DFT results

Within DFT-r2SCAN, ordered WGe0.5Si1.5 in I41md (+2% strain applied along the [001] axis) is found to have a mean lateral strain ε_lat of -0.342 %.

Within DFT-PBE, Nb2CuCo in P4/mmm (-2% strain applied along the [110] axis) is found to have a mean lateral strain ε_lat of 0.949 %.

Within DFT-r2SCAN, Hf8N5 in P-4m2 (+2.4% strain applied along the [001] axis) is found to have a mean lateral strain ε_lat of -0.520 %.

InGa2ScN4 in P3m1 (+0.5% strain applied along the [0001] axis) was studied in DFT-PBEsol, where its mean lateral strain ε_lat equals -0.135 %.

Within PBE+D3(BJ), WSSe in P-3m1 (-1.2% uniaxial strain along [1-100]) is found to have a mean lateral strain ε_lat of 0.203 %.

Within DFT-r2SCAN, ZrNb5CN5 in P3m1 (+1% strain applied along the [11-20] axis) is found to have a mean lateral strain ε_lat of -0.247 %.

Al4P2AsSb in P-42m (-3.6% strain applied along the [110] axis) was studied in DFT-PBE, where its mean lateral strain ε_lat equals 0.867 %.

Within DFT-PBEsol, zirconium germanate in I41/a (+0.75% strain applied along the [001] axis) is found to have a mean lateral strain ε_lat of -0.172 %.

tin disulfide in I4/m (+1.5% strain applied along the [001] axis) was studied in DFT-PBEsol, where its mean lateral strain ε_lat equals -0.630 %.

wurtzite ZnO in P63mc (+3% uniaxial strain along [0001]) was studied in DFT-PBEsol, where its mean lateral strain ε_lat equals -0.975 %.

Within DFT-PBEsol, ordered Ge1.5Si1.5N4 in P-6 (+1% strain applied along the [0001] axis) is found to have a mean lateral strain ε_lat of -0.196 %.

Within DFT-PBE, boron subphosphide in R-3m (+1% strain applied along the [0001] axis) is found to have a mean lateral strain ε_lat of -0.124 %.

Within DFT-PBEsol, Mo6SnS8 in R-3 (-1.6% strain applied along the [0001] axis) is found to have a mean lateral strain ε_lat of 0.607 %.

Within DFT-r2SCAN, HfZr3CN3 in R3m (+1.5% strain applied along the [1-100] axis) is found to have a mean lateral strain ε_lat of -0.368 %.

Within r²SCAN+D3(BJ), molybdenum sulfide selenide in P-3m1 (-1% strain applied along the [11-20] axis) is found to have a mean lateral strain ε_lat of 0.194 %.

Within DFT-PBE, Pb2ZrSnO6 in R3m (-2.25% strain applied along the [0001] axis) is found to have a mean lateral strain ε_lat of 0.527 %.

Within DFT-PBE, InGaCuO4 in R3m (+0.75% strain applied along the [11-20] axis) is found to have a mean lateral strain ε_lat of -0.303 %.

O3-lithium cobalt oxide (+1.5% strain applied along the [0001] axis) was studied in DFT-PBE, where its mean lateral strain ε_lat equals -0.209 %.

Cu2NF in P-4m2 (+3.6% strain applied along the [110] axis) was studied in DFT-PBE, where its mean lateral strain ε_lat equals -1.547 %.

Within DFT (LDA), GaInAsSb in R3m (+1.5% strain applied along the [0001] axis) is found to have a mean lateral strain ε_lat of -0.310 %.

Fe7Co4Ni3 in P4/mmm (-2.25% uniaxial strain along [001]) was studied in DFT-PBEsol, where its mean lateral strain ε_lat equals 0.970 %.

ordered Ta0.5Nb0.5S2 in P-3m1 (-1.2% strain applied along the [1-100] axis) was studied in PBE+D3(BJ), where its mean lateral strain ε_lat equals 0.206 %.

Within DFT-PBEsol, ordered Na0.75Li0.25S in P-6m2 (-1% strain applied along the [0001] axis) is found to have a mean lateral strain ε_lat of 0.156 %.

Within DFT-PBEsol, CrHf4NbN6 in P-3m1 (-1.2% strain applied along the [0001] axis) is found to have a mean lateral strain ε_lat of 0.356 %.

Cr3Fe3Ni2C2 in P-4m2 (+0.8% strain applied along the [110] axis) was studied in DFT-PBEsol (remark: doubtful), where its mean lateral strain ε_lat equals -0.214 %.

Within PBE+D3(BJ), WMoSe3Te in P3m1 (-1.6% strain applied along the [0001] axis) is found to have a mean lateral strain ε_lat of 0.119 %.

VSnSe4 in P-3m1 (-1.5% strain applied along the [11-20] axis) was studied in PBE+D3(BJ), where its mean lateral strain ε_lat equals 0.483 %.

Within DFT-r2SCAN, In2GaAlSb4 in P-4m2 (+3% strain applied along the [001] axis) is found to have a mean lateral strain ε_lat of -0.951 %.

Within DFT-PBE, MoGeSi in I4mm (+1.5% strain applied along the [110] axis) is found to have a mean lateral strain ε_lat of -0.205 %.

alpha-quartz silica (+1.2% strain applied along the [0001] axis) was studied in DFT-PBEsol, where its mean lateral strain ε_lat equals -0.139 %.

Within DFT-PBEsol, WC-type niobium nitride in P-6m2 (+3% strain applied along the [1-100] axis) is found to have a mean lateral strain ε_lat of -0.631 %.

Sc2InN3 in I4/mmm (-2.25% strain applied along the [001] axis) was studied in DFT-PBE, where its mean lateral strain ε_lat equals 0.644 %.